formula  symmetry  system  method  remark  result
PtSi2V2  P4/mbm, #127  -  GGA-PBEsol  -  calculated band gap 0.0 eV
CsF6FeGa(11-20)  P312, #149  8.1 Å film  r²SCAN  -  largest on-site spin moment 3.571 Bohr magnetons
AgAlSTe  I2_12_12_1, #24  substitutional Se impurity at the Te site (Se_Te), 1 in 8  PET-OMat-S (machine-learned potential)  -  substitutional energy -0.6 eV
In4Ga3AlP8  Pm  neutral In vacancy (site 1 of 4), 32-atom cell  r2SCAN+D3(BJ)-ATM  doubtful  net spin magnetization integrated over the cell 1 Bohr magnetons
IrLiMnO6(11-20)  P312, #149  10.0 Å film  BEEF-vdW  -  net spin moment 0.3 μB/atom
Fe2Pd5Pt2(100)  C2/m, #12  8.2 Å film  GGA-PBEsol  -  density of states within about 0.2 eV of the Fermi energy 1.067 states/eV per atom; near-EF spin polarization -35.24 %; largest on-site spin moment 3.266 Bohr magnetons
Cu2Mg  P6_3/mmc, #194  -  r²SCAN  -  density of states within about 0.4 eV of the Fermi energy 0.377 states/eV per atom
AuBaScTe3(110)  Cmcm, #63  12.5 Å film  PET-MAD-S 1.6 (machine-learned potential)  doubtful: the cells may differ in a second way, such as a distortion that only some of them made, so their differences needn't come from the stated change  surface energy 0.4 J m⁻²
gallium vanadate  C2/m, #12  -  GGA-PBEsol  -  shear sound speed (polycrystalline) 3.682 km s⁻¹; Debye temperature (elastic) 547.7 K
rock-salt cadmium selenide  -  substitutional Sb impurity at the Se site (Sb_Se), 1 in 27  GGA-PBEsol  -  calculated energy of the lowest unoccupied state relative to the highest occupied state 0.000 eV
Cs2Ni3Te4  Fmmm  -  r²SCAN  -  calculated band gap 0.6 eV
BaBrPSr  R3m, #160  neutral missing P atom (v_P), 28-atom cell, from the pure elements  GGA-PBEsol  -  formation energy E_f 3.1 eV
zircon-type yttrium orthovanadate  -  substitutional Ga impurity at the vanadium site (Ga_V), 1 in 8  r2SCAN+rVV10  -  net spin magnetization integrated over the cell 2 Bohr magnetons; largest on-site spin moment 0.376 Bohr magnetons
Ge2Si  C2, #5  neutral missing Ge atom (v_Ge) (site 2 of 4), 24-atom cell  r²SCAN  -  calculated energy of the lowest unoccupied state relative to the highest occupied state 0.000 eV
SrAu2Zn2  I4/mmm  (100) surface, 4.2 Å film  HSE  doubtful: it includes the strain energy of another functional's geometry  surface energy 0.8 J m⁻²
Co7Pt3  C2/m, #12  -  GGA-PBEsol  -  bulk modulus K 244 GPa
ordered In0.75Ga0.25P0.5As0.5  R3m, #160  substitutional Se impurity at the P site (Se_P) (site 1 of 4), 1 in 12  GGA-PBEsol  doubtful: it relaxed to a cell whose proportions differ from the given one's by over 8%  substitutional energy 0.0 eV
In3NiRh2(10-10)  P-3m1, #164  3.9 Å film  HSE  -  calculated band gap 0.0 eV
NbS2Se6W3  Imm2, #44  neutral missing W atom (v_W) (next to 6 Se), 24-atom cell  rVV10  -  density of states within about 0.4 eV of the Fermi energy 0.496 states/eV per atom
Br2K2ORb2(001)  I4/mmm, #139  8.6 Å film  GGA-PBEsol  -  calculated min. direct gap 1.279 eV
CaIrY  -  slab model of the (110) surface, about 7 Å thick, with La for the outermost Ca  r²SCAN  -  density of states within about 0.2 eV of the Fermi energy 1.123 states/eV per atom
double perovskite Ba2MoNiO6  -  -  MACE-MPA-0 (machine-learned potential)  -  G_VRH 62.10 GPa; aggregate Young's modulus Y (VRH) 158.2 GPa; c11 178.2 GPa; c12 85.92 GPa; c44 75.76 GPa; ν (Hill average) 0.274
CSnY3  Pm-3m, #221  substitutional In impurity at the Sn site (In_Sn), 1 in 8  DFT-LDA  -  density of states within about 0.4 eV of the Fermi energy 0.412 states/eV per atom
Al2GaNi4Y  R-3m, #166  -  r²SCAN  -  lattice constant a 4.023 Å; lattice parameter c 24.50 Å
GaIrMgNi  F-43m, #216  substitutional Pd impurity at the Ni site (Pd_Ni), 1 in 8  r²SCAN  -  lattice constant a 6.008 Å; ⟨dNN⟩ (dopant site, 8-fold coordination) 2.636 Å; volumetric strain based on volume per atom 0.957 %
InAsS3  -  Si substituting for As in a sheet, 1 in 4  r²SCAN  doubtful  net spin magnetization integrated over the cell 0.333 Bohr magnetons; largest on-site spin moment 0.072 Bohr magnetons
P4PdSr3  Immm, #71  -  SevenNet-0 (machine-learned potential)  -  formation energy -1.0 eV per atom
AuInZr(10-10)  P-62m, #189  6.2 Å film  BEEF-vdW  -  density of states within about 0.2 eV of the Fermi energy 1.092 states/eV per atom
GeLa4Sb(100)  P2_1/m, #11  12.2 Å film  DFT-LDA  -  density of states within about 0.2 eV of the Fermi energy 0.978 states/eV per atom
GeSiN2O  Pc  Cl substituting for O (next to 1 Ge and 1 Si), 1 in 8  HSE  -  calculated widest band gap in the vicinity of the Fermi level 2.087 eV; calculated energy of the lowest unoccupied state relative to the highest occupied state 1.740 eV; net spin magnetization integrated over the cell 1 Bohr magnetons; largest on-site spin moment 0.184 Bohr magnetons
silica  -  slab model of the (10-11) surface, about 14 Å thick, with Se for the outermost O  GGA-PBEsol  -  mean nearest-neighbour distance 1.671 Å; thickness t measured between outermost atomic centres 13.55 Å; dNN between a substituted site and the rest of the film 2.436 Å
ordered Mg0.5Cd0.5S0.5Se0.5(100)  Pmn2_1, #31  10.4 Å film  HSE  -  calculated band gap 3.1 eV